Computed values

With DFT (r2SCAN), we obtain for SrCaSb (space group I4/mmm) (element: F) an average F binding energy at interstitial sites of 6.22 eV per atom, a volumetric strain ΔV/V$_{0}$ due to filling with F of 6.0 %, an energy of the F-filled structure relative to competing phases of -10 meV/atom, an average binding energy per inserted F atom of 6.22 eV and an unsigned volume change on fluorine uptake, per atom taken up of 6.3 Å3.

Calculations on BaSrSb (space group I4/mmm) (element: F) with r²SCAN+rVV10 yield an average F binding energy at interstitial sites of 6.08 eV per atom, a volumetric strain ΔV/V$_{0}$ due to filling with F of -2.9 %, a number of F atoms inserted per formula unit of 0.5, an energy of the F-filled structure relative to competing phases of 40 meV/atom and an average binding energy per inserted F atom of 6.08 eV.

With r²SCAN+rVV10, we obtain for Gd$_{4}$SbSe$_{3}$ (space group I4/mmm) an average F binding energy at interstitial sites of 4.96 eV per atom, a volumetric strain ΔV/V$_{0}$ due to filling with F of 9.1 %, an energy of the F-filled structure relative to competing phases of 152 meV/atom, an average binding energy per inserted F atom of 4.96 eV and an unsigned volume change on fluorine uptake, per atom taken up of 4.7 Å3.

With r²SCAN+rVV10, we obtain for Gd6OsBi2 (space group P-62m) an average F binding energy at interstitial sites of 5.12 eV per atom, a volumetric strain ΔV/V$_{0}$ due to filling with F of 3.1 %, an energy of the F-filled structure relative to competing phases of 76 meV/atom, an average binding energy per inserted F atom of 5.12 eV, an unsigned volume change on fluorine uptake, per atom taken up of 7.8 Å3 and a number of F atoms inserted per formula unit of 1.

With r²SCAN+rVV10, we obtain for AcScSb (space group I4/mmm) (element: F) an average F binding energy at interstitial sites of 6.05 eV per atom, a volumetric strain ΔV/V$_{0}$ due to filling with F of 4.3 %, a number of F atoms inserted per formula unit of 1, an energy of the F-filled structure relative to competing phases of 27 meV/atom and an average binding energy per inserted F atom of 6.05 eV.